Calculated properties

formula; symmetry; system; theory; remark; result
Mg2AgInSe4; I-42m, #121; (100) biaxial strain, ε = +0.75%; PET-OMat-S (machine-learned potential); without LO-TO splitting; top optical phonon 265 cm-1
AgAuSn8; C222, #21; (100) biaxial strain, ε = -1%; PET-OMat-S (machine-learned potential); -; volume 26 Å³/atom
BaInGa3; I-4m2; -; TM; -; volume 23 Å³/atom
HfTaNbCu; F-43m, #216; lattice fixed to that of HfTaNbIr; r2SCAN; -; "electron-phonon coupling constant λ 0.493; electrons' mean free path at 300 K 3.831 nm"
Co3PtMn4; Im-3m, #229; -; LDA; -; volume 12 Å³/atom
AlB3PNAs2; Cm, #8; -; PBEsol; -; bulk modulus 142 GPa
AuSnAs; R3m, #160; -; PET-MAD-S 1.6+D3(BJ) (machine-learned potential); -; volume 29 Å³/atom
In3Al2As2NP2; Cm, #8; -; r2SCAN; -; energy of formation -0.5 eV/atom